Within DFT (r2SCAN), the (102) facet of CuBe₂AlTe₄ (copper beryllium aluminum telluride) (space group #82) is found to have a surface energy of 0.43 J m⁻².

Within DFT (r2SCAN), the (011̄2) facet of sodium tantalate (NaTaO₃) (space group #167) is found to have a surface energy of 1.27 J m⁻².

Within DFT (r2SCAN), the (21-31) surface of Ca2MgPd3 (space group R-3m) is found to have a surface energy of 1.02 J m⁻².

The (112) facet of MnNiAs (manganese nickel arsenide) (space group #62) was studied in DFT (r2SCAN), where its surface energy equals 1.01 J m⁻².

The (210) facet of CaLaCoN₂ (calcium lanthanum cobalt nitride) (space group #62) was studied in DFT (r2SCAN), where its surface energy equals 0.77 J m⁻².

The (010) facet of Ba₃Pd₂S (barium palladium sulfide) (space group #65) was studied in DFT (r2SCAN), where its surface energy equals 0.31 J m⁻².

Within DFT (r2SCAN), the (201) facet of V₃B₂ (vanadium boride) (space group #127) is found to have a surface energy of 3.49 J m⁻².

The (001) facet of Ag₃Mg₂AuGe₂Te₈ (space group #81) was studied in r2SCAN+rVV10, where its surface energy equals 0.43 J m⁻².

Within r2SCAN+U, the (001) facet of orthorhombic perovskite calcium manganite is found to have a surface energy of 1.40 J m⁻².

The (100) surface of LiBiSe2 (space group Fd-3m) was studied in r2SCAN+rVV10, where its surface energy equals 0.43 J m⁻².

The (001) facet of Ba₂LaGaTeSe₄ (space group #46) was studied in DFT (r2SCAN), where its surface energy equals 0.43 J m⁻².

The (110) facet of MgHg₅S₆ (magnesium mercury sulfide) (space group #5) was studied in DFT (r2SCAN), where its surface energy equals 0.23 J m⁻².